hexagonal Si3N4(0001)/tetragonal WSi2(110); r2SCAN+rVV10 (remark: an idealized interface; this method failed its lab check); reciprocal of the frozen-ion interface capacitance per unit area: -0.2 m²/F; ΔEOT (frozen ions): -0.1 Å
I-42d CdGeAs2(101) on Fm-3m SnF3(100); r2SCAN+rVV10; interfacial work of separation: 0.34 J m-2; smallest cross-interface atomic separation: 2.44 Å; interface dipole barrier: -0.59 eV
Pt(001) on ReO3(110) (rhenium trioxide structure); r2SCAN+rVV10; interfacial spacing d: 1.50 Å
MoSi2N4 on GeS; HSE06 with r2SCAN's spin-orbit shift; calculated band gap of the bottom layer: 2.380 eV; calculated band gap of the top layer: 2.396 eV